According to r2SCAN+rVV10, Ca8(OH)14Te·H2O (P1) has a bulk modulus K of 24 GPa.

At the r2SCAN level, NdFe2Si2 (I4/mmm, #139) shows a formation energy per atom of -0.52 eV per atom.

At the HSE06 level, lithium hexafluoroantimonate (R-3, #148) shows a computed Eg^dir of 7.76 eV.

At the r2SCAN level, a (131)-oriented surface of ScTa5C6 (C2/m, #12) shows a work function φ of 3.40 eV.

At the r2SCAN level, Nd4Si2O7Se3 (I41/amd) shows a formation energy per atom of -3.09 eV per atom.

At the r2SCAN level, a (111)-oriented surface of Fe3Co5 (Cmmm, #65) shows a work function φ of 4.37 eV.

At the PBEsol level, R8 tin shows a formation energy per atom of 0.07 eV per atom. Experimentally, Sn (gray, Fd-3m) has a formation enthalpy of -0.5 kcal/mol (298 K).

According to r2SCAN, a (130)-oriented surface of Ta5C4H (I4/m, #87) has a γ_surf of 1.90 J/m².

According to r2SCAN, cadmium hydroxybromide (P-3m1, #164) has a bulk modulus K of 22 GPa.

According to r2SCAN, a (010)-oriented surface of Sr16PdSn7O32 (P2/m, #10) has a γ_surf of 0.79 J/m².

At the r2SCAN+rVV10 level, La4GaTe3 (Pm-3m, #221) shows a rigidity modulus of 31 GPa and a tensile modulus of 80 GPa.

At the r2SCAN+rVV10 level, KNaSr3Ir8Si8 (I4mm) shows a D_calc of 8.86 g/cm³, an energy relative to the most stable decomposition products of 54 meV/atom, a cohesive energy of 5.88 eV per atom and a density of states at the Fermi energy of 0.33 per eV per atom.

According to r2SCAN, K3PtO4 (C2/m, #12) (remark: the crystal is unstable) has a decomposition energy per O2 released of -0.66 eV per molecule.

According to r2SCAN+rVV10, rhombohedral rubidium germanium iodide has a bulk modulus K of 14 GPa.

According to r2SCAN, a neutral Ni vacancy in Ni5PtZn2 (I4/mmm) has a net magnetic moment of the vacancy supercell relative to the pristine supercell of -0.39 μB.

At the r2SCAN level, interstitial H in Sc5Ti2Al13 (P4/mmm) shows a binding energy (BE) of one additional H atom of 0.98 eV, a volume change on inserting one H atom of 0.5 Å^3 and a net cell magnetic moment change ΔM for one added H atom of 1.21 μB.

According to r2SCAN, ruthenium monophosphide (Pnma, #62) has a bulk modulus K of 207 GPa.

According to the study of a defect (r2SCAN, against HSE06's band edges), nitrogen at the oxygen position (N_O) in lead metasilicate (P2/c, #13) has a defect formation energy at mid-gap under the most favorable growth conditions of 2.69 eV.

According to r2SCAN, a (01-13)-oriented surface of Ho2ScHfRe6Ir2 (P3m1, #156) has a γ_surf of 2.62 J/m².

According to r2SCAN, a (011)-oriented surface of BaTiN2 (Pbca, #61) (remark: perhaps lowered by a distortion) has a γ_surf of 1.29 J/m².

At the r2SCAN+U level, Fe2O3 (Imma) shows a formation energy per atom of -1.67 eV per atom. As measured, Fe2O3 (haematite, R-3c) has a formation enthalpy of -824.2 kJ/mol (298.15 K).

At the r2SCAN level, Fe2Pt (P4/mmm, #123) shows a bulk modulus K of 199 GPa.

At the a learned potential, on slabs that it relaxed and DFT didn't level, NaZn3GaS5 (P2_12_12_1, #19) shows a mean surface energy γ of the equilibrium morphology (slabs relaxed by ML force field, not by DFT) of 0.61 J/m², a surface area share of the dominant form in the equilibrium morphology (slabs relaxed by ML potential, not DFT) of 23 %, a Wulff shape flatness (MLIP-relaxed slabs, no DFT relaxation) of 1.13, an elongation of the Wulff construction from slabs optimized with a machine learning interatomic potential but not with DFT of 1 and a sphericity Ψ of the Wulff construction from slabs optimized with a machine-learned interatomic potential and not with DFT of 0.94.

At the B3LYP level, BeCd7PbSi7As12P4 (P1, #1) shows a D_calc of 4.76 g/cm³ and an energy relative to the most stable decomposition products of 44 meV/atom.

According to r2SCAN, Ca3MgTe2Se2 (Pmm2, #25) has a computed band-gap energy of 1.98 eV.

At the r2SCANh level, Ag8Mg15AuGa7TiS32 (P1) shows a computed band-gap energy of 2.07 eV.

According to PBEsol, Nb2SiB2 (Pmmn, #59) has a bulk modulus K of 250 GPa.

According to r2SCAN, the (010) surface of Ti9N7 (C2/m) has a γ_surf of 1.61 J/m².

According to r2SCAN, MgZnZrSiN4 (Pc, #7) has a formation energy per atom of -1.19 eV per atom.

According to r2SCANh, Ba23SnN8F24 (Cm) has a formation energy per atom of -2.87 eV per atom.

According to r2SCAN, Sc5Ni3 (P4/ncc, #130) has a V/N of 18.2 Å³ per atom.

According to the study of doping limits (r2SCAN, against HSE06's band edges), ordered Mg0.5Zn0.5O (I4_1/amd, #141) has a p-type Fermi-level pinning energy above the valence-band maximum of 0.02 eV and an n-type Fermi-level pinning position below the conduction band edge of 0.49 eV.